Computed values

1T-HfTe2 in P-3m1, +1.2% shear strain between [11-20] and [0001] by HSE06+D3(BJ) -> density of states N(E) averaged over approximately EF ± 0.2 eV 0.085 states/eV per atom
Bi2STeH2 in P-3m1 by SevenNet-l3i5 (machine-learned potential) -> min. optical phonon freq. at Γ (imag. as negative) -54.25 cm-1
Cu2ZnGeSTe3 in Cm, +2.4% biaxial strain in the (001) plane by r²SCAN -> mean atomic volume 25.3 Å3/atom
Cd5Hg2STe6 in Cm, -2.4% biaxial strain in the (001) plane by Stillinger-Weber (force field) -> strain energy 8.529 meV per atom, mean in-plane stress σ∥ (positive = tensile) -1.760 GPa